First-principles data

compound	symmetry	case	functional	electronic density of states near the Fermi level (within about 0.4 eV) [states/eV per atom]
As4 Mo2 Ta1 W1	Pmm2, No. 25	constrained to the TaWMo$_{2}$P$_{4}$ lattice	r²SCAN	0.417